Computed values

| compound | symmetry | theory | result |
|---|---|---|---|
| Sc5Co4In | P4/mmm | r2SCAN | plasma frequency ω_p 3.75 eV; r.m.s. Fermi speed 5.20 ×10⁵ m/s; electrical resistivity times electron MFP 20.3 ×10⁻¹⁶ Ω m²; minimum plasma frequency 3.10 eV; largest principal value of ω_p 4.04 eV; ρ × λ (best axis) 16.6 ×10⁻¹⁶ Ω m² |
| LaMgRh₂Si₂ | P3̄m1 | r2SCAN | plasma frequency ω_p 4.62 eV; r.m.s. Fermi speed 5.70 ×10⁵ m/s; electrical resistivity times electron MFP 13.7 ×10⁻¹⁶ Ω m²; minimum plasma frequency 3.72 eV; largest principal value of ω_p 5.01 eV; ρ × λ (best axis) 12.4 ×10⁻¹⁶ Ω m² |
| Zr2Zn3Al | Fmmm | r2SCAN | plasma frequency ω_p 3.30 eV; r.m.s. Fermi speed 4.10 ×10⁵ m/s; electrical resistivity times electron MFP 19.4 ×10⁻¹⁶ Ω m²; minimum plasma frequency 3.11 eV; largest principal value of ω_p 3.56 eV; ρ × λ (best axis) 17.3 ×10⁻¹⁶ Ω m² |
| BaAu₂GaGe | P4/nmm | r2SCAN | plasma frequency ω_p 4.27 eV; r.m.s. Fermi speed 5.77 ×10⁵ m/s; electrical resistivity times electron MFP 17.9 ×10⁻¹⁶ Ω m²; minimum plasma frequency 2.52 eV; largest principal value of ω_p 4.92 eV; ρ × λ (best axis) 13.4 ×10⁻¹⁶ Ω m² |
| Cu₁₂ZnGe₃ | P4/mmm | r2SCAN | plasma frequency ω_p 7.24 eV; r.m.s. Fermi speed 9.16 ×10⁵ m/s; electrical resistivity times electron MFP 8.88 ×10⁻¹⁶ Ω m²; minimum plasma frequency 6.85 eV; largest principal value of ω_p 7.43 eV; ρ × λ (best axis) 8.23 ×10⁻¹⁶ Ω m² |
| Ba2YCr3O8 | P4/mmm | r2SCAN+U | plasma frequency ω_p 1.17 eV; r.m.s. Fermi speed 2.42 ×10⁵ m/s; electrical resistivity times electron MFP 102 ×10⁻¹⁶ Ω m²; minimum plasma frequency 0.55 eV; largest principal value of ω_p 1.38 eV; ρ × λ (best axis) 71.7 ×10⁻¹⁶ Ω m² |
| La₂Zn | Cmcm | r2SCAN | plasma frequency ω_p 3.01 eV; r.m.s. Fermi speed 3.20 ×10⁵ m/s; electrical resistivity times electron MFP 19.1 ×10⁻¹⁶ Ω m²; minimum plasma frequency 2.66 eV; largest principal value of ω_p 3.22 eV; ρ × λ (best axis) 16.9 ×10⁻¹⁶ Ω m² |
| BaCa₂LaIn₄ | R3̄m | r2SCAN | plasma frequency ω_p 3.93 eV; r.m.s. Fermi speed 5.72 ×10⁵ m/s; electrical resistivity times electron MFP 19.5 ×10⁻¹⁶ Ω m²; minimum plasma frequency 3.93 eV; largest principal value of ω_p 3.95 eV; ρ × λ (best axis) 19.3 ×10⁻¹⁶ Ω m² |
| Li2NpZr2S6 | C2/m | r2SCAN | plasma frequency ω_p 1.88 eV; r.m.s. Fermi speed 2.88 ×10⁵ m/s; electrical resistivity times electron MFP 43.6 ×10⁻¹⁶ Ω m²; minimum plasma frequency 1.22 eV; largest principal value of ω_p 2.14 eV; ρ × λ (best axis) 33.5 ×10⁻¹⁶ Ω m² |
| La₂RhZn₂ | C2/m | r2SCAN | plasma frequency ω_p 3.03 eV; r.m.s. Fermi speed 3.49 ×10⁵ m/s; electrical resistivity times electron MFP 19.9 ×10⁻¹⁶ Ω m²; minimum plasma frequency 2.64 eV; largest principal value of ω_p 3.29 eV; ρ × λ (best axis) 17.4 ×10⁻¹⁶ Ω m² |
| CaNi₂H₆ | P6/mmm | r2SCAN | plasma frequency ω_p 3.50 eV; r.m.s. Fermi speed 4.37 ×10⁵ m/s; electrical resistivity times electron MFP 18.0 ×10⁻¹⁶ Ω m²; minimum plasma frequency 3.45 eV; largest principal value of ω_p 3.53 eV; ρ × λ (best axis) 17.8 ×10⁻¹⁶ Ω m² |
| MgAg₆Al₂ | C2/c | r2SCAN | plasma frequency ω_p 6.71 eV; r.m.s. Fermi speed 10.9 ×10⁵ m/s; electrical resistivity times electron MFP 12.4 ×10⁻¹⁶ Ω m²; minimum plasma frequency 6.40 eV; largest principal value of ω_p 6.95 eV; ρ × λ (best axis) 11.9 ×10⁻¹⁶ Ω m² |
| Y₂AgAl₃ | Cm | r2SCAN | plasma frequency ω_p 3.31 eV; r.m.s. Fermi speed 4.47 ×10⁵ m/s; electrical resistivity times electron MFP 21.2 ×10⁻¹⁶ Ω m²; minimum plasma frequency 2.98 eV; largest principal value of ω_p 3.67 eV; ρ × λ (best axis) 17.3 ×10⁻¹⁶ Ω m² |
| Sc4MgCu2Au | R-3m | r2SCAN | plasma frequency ω_p 3.77 eV; r.m.s. Fermi speed 3.55 ×10⁵ m/s; electrical resistivity times electron MFP 13.2 ×10⁻¹⁶ Ω m²; minimum plasma frequency 3.39 eV; largest principal value of ω_p 3.94 eV; ρ × λ (best axis) 12.2 ×10⁻¹⁶ Ω m² |
| ScMn4Si2 | P42/mnm | r2SCAN | plasma frequency ω_p 2.06 eV; r.m.s. Fermi speed 2.00 ×10⁵ m/s; electrical resistivity times electron MFP 25.4 ×10⁻¹⁶ Ω m²; minimum plasma frequency 1.55 eV; largest principal value of ω_p 2.83 eV; ρ × λ (best axis) 14.4 ×10⁻¹⁶ Ω m² |
| Nd₄MgRu | F4̄3m | r2SCAN | plasma frequency ω_p 1.16 eV; r.m.s. Fermi speed 1.33 ×10⁵ m/s; electrical resistivity times electron MFP 58.7 ×10⁻¹⁶ Ω m² |
| NiRhBO5 | P-1 | r2SCAN+U | plasma frequency ω_p 1.28 eV; r.m.s. Fermi speed 1.54 ×10⁵ m/s; electrical resistivity times electron MFP 50.1 ×10⁻¹⁶ Ω m²; minimum plasma frequency 0.78 eV; largest principal value of ω_p 1.65 eV; ρ × λ (best axis) 32.0 ×10⁻¹⁶ Ω m² |
| YTaFe | P4/nmm | r2SCAN | plasma frequency ω_p 3.60 eV; r.m.s. Fermi speed 3.58 ×10⁵ m/s; electrical resistivity times electron MFP 14.5 ×10⁻¹⁶ Ω m²; minimum plasma frequency 1.93 eV; largest principal value of ω_p 4.20 eV; ρ × λ (best axis) 11.0 ×10⁻¹⁶ Ω m² |
| MnPd₃Sn | C2/c | r2SCAN | plasma frequency ω_p 4.11 eV; r.m.s. Fermi speed 5.41 ×10⁵ m/s; electrical resistivity times electron MFP 16.6 ×10⁻¹⁶ Ω m²; minimum plasma frequency 3.19 eV; largest principal value of ω_p 5.17 eV; ρ × λ (best axis) 11.1 ×10⁻¹⁶ Ω m² |
| Co₂NbIn | P4/mmm | r2SCAN | plasma frequency ω_p 2.51 eV; r.m.s. Fermi speed 2.77 ×10⁵ m/s; electrical resistivity times electron MFP 26.2 ×10⁻¹⁶ Ω m²; minimum plasma frequency 1.55 eV; largest principal value of ω_p 2.88 eV; ρ × λ (best axis) 18.7 ×10⁻¹⁶ Ω m² |
| Hf₄IrPt₃ | Pmm2 | r2SCAN | plasma frequency ω_p 3.72 eV; r.m.s. Fermi speed 4.00 ×10⁵ m/s; electrical resistivity times electron MFP 15.7 ×10⁻¹⁶ Ω m²; minimum plasma frequency 3.33 eV; largest principal value of ω_p 3.92 eV; ρ × λ (best axis) 14.4 ×10⁻¹⁶ Ω m² |
| MgZrAgIn | Pmmm | r2SCAN | plasma frequency ω_p 4.21 eV; r.m.s. Fermi speed 5.11 ×10⁵ m/s; electrical resistivity times electron MFP 15.4 ×10⁻¹⁶ Ω m²; minimum plasma frequency 3.43 eV; largest principal value of ω_p 4.95 eV; ρ × λ (best axis) 11.9 ×10⁻¹⁶ Ω m² |
| Sc₄CuC₂Bi | P6̄m2 | r2SCAN | plasma frequency ω_p 3.97 eV; r.m.s. Fermi speed 5.47 ×10⁵ m/s; electrical resistivity times electron MFP 20.7 ×10⁻¹⁶ Ω m²; minimum plasma frequency 0.86 eV; largest principal value of ω_p 4.82 eV; ρ × λ (best axis) 14.2 ×10⁻¹⁶ Ω m² |
| PtV₃O₉ | C2/c | r2SCAN | plasma frequency ω_p 0.88 eV; r.m.s. Fermi speed 1.71 ×10⁵ m/s; electrical resistivity times electron MFP 120 ×10⁻¹⁶ Ω m²; minimum plasma frequency 0.68 eV; largest principal value of ω_p 1.08 eV; ρ × λ (best axis) 82.0 ×10⁻¹⁶ Ω m² |